First-principles data

| crystal | system | theory | remark | initial-state B 1s BE shift vs. the perfect crystal (avg. of 4 atoms, 1.7 Å from defect center) [eV] |
|---|---|---|---|---|
| zinc-blende boron nitride | V_N, in the q = +1 charge state | DFT-r2SCAN | such values missed their lab check, which had only other elements | 1.06 |